| crystal | system | method | remark | slab valence band maximum (VBM) including surface states, relative to vacuum, before reaction [eV] | slab conduction band minimum (CBM) including surface states, relative to vacuum, before reaction [eV] | μ_⊥(products adsorbed) − μ_⊥(initial surface) per cell, positive toward the vacuum [e Å] |
|---|---|---|---|---|---|---|
| a-SiO2 (4.1 OH/nm²) | etch step (*O)3SiCl + Cl2(g) → (*O)2SiCl2 + *OCl (Cl2 breaking the Si-O back bond), surface Si with pre-reaction bonds to O of 1.61, 1.63 and 1.64 Å and to Cl of 2.01 Å, of which the 1.64 Å one breaks, lateral cell area 1.45 nm² | r2SCAN+rVV10 | one patch of a glass that a learned potential made; one site of one small amorphous model; the surface is metastable, as it has a lower form | -7.85 | -1.73 | 0.03 |